Simulation summary

At the r2SCAN+SOC level, C17H15BrO (C2) shows a VB spin splitting of 4 meV, a k-linear spin-splitting coefficient of the valence band of 0.05 eV Å and an energy separation of the spin-split conduction bands of 1 meV.